When BrCdCl₂Tl (Cmcm) is calculated with r²SCAN+rVV10, the hole mass (along c) is 1.3 m_e, the hole mass (along b) is 2.6 m_e and the hole mass (along a) is 3.0 m_e.
We ran r²SCAN+U on O₂₄P₆Sb₃Ti (R3) and found that its hole mass (in the ab plane) is 5.6 m_e and its hole mass (along c) is 13 m_e.
When Cl₄Cs₆O (R3̄c) is calculated with r²SCAN+rVV10, the hole mass (in the ab plane) is 28 m_e and the hole mass (along c) is 24 m_e.
We ran r²SCAN on Li5ScCl8 (Cmmm) and found that its hole mass (along a) is 2.8 m_e, its hole mass (along b) is 2.9 m_e and its hole mass (along c) is 6.0 m_e.
When C11H14O3S2 (P21) is calculated with r²SCAN+rVV10, the hole mass (along a) is 2.0 m_e and the hole mass (along b) is 4.7 m_e.
When C12H9BrCl2N2O4 (P-1) is calculated with r²SCAN+rVV10, the hole mass (at 16° from [10−1]) is 3.8 m_e, the hole mass (at 10° from [101]) is 8.9 m_e and the hole mass (at 2° from the normal to the ac plane) is 38 m_e.
We ran r²SCAN+U on O₆Sr₂UZr (P2₁/c) and found that its hole mass (at 9° from a) is 14 m_e, its hole mass (along b) is 15 m_e and its hole mass (at 9° from the normal to the ab plane) is 28 m_e.
When Be₂H₆Sr (C2/m) is calculated with r²SCAN, the hole mass (at 4° from [101]) is 0.62 m_e, the hole mass (along b) is 1.7 m_e and the hole mass (at 12° from [10−1]) is 1.9 m_e.
When C₃₀H₄₀CoN₆ (P1̄) is calculated with r²SCAN+rVV10, the hole mass (at 4° from [011]) is 47 m_e.
We ran r²SCAN+rVV10 on HoTe₂Tl (R3̄m) and found that its hole mass (in the ab plane) is 0.27 m_e and its hole mass (along c) is 0.15 m_e.
When TlMgPO₄·6H₂O (Pmn2₁) is calculated with r²SCAN+rVV10, the hole mass (along c) is 8.3 m_e, the hole mass (along a) is 11 m_e and the hole mass (along b) is 42 m_e.
When Ba2LaRuO6 (C2/m) is calculated with r²SCAN, the hole mass (along b) is 1.8 m_e, the hole mass (along c) is 2.2 m_e and the hole mass (normal to the bc plane) is 38 m_e.